Simulation summary

r²SCAN gives Mg8InSn4 (space group Pm-3m) a reflectance (450 nm) of 65 %, a reflectance (550 nm) of 55 %, a reflectance (633 nm) of 57 % and a reflectance (650 nm) of 56 %. r²SCAN gives CePtSn (space group Pnma) a net moment of 0.00 μB/atom.